Simulation summary

## monoclinic ordered AlAs₀.₇₅P₀.₂₅ (No. 6)
HSE06 results
remark: doubtful: it includes the strain energy of another functional's geometry
mixing energy relative to AlP and AlAs in the R-3m structure: 10.07 meV/atom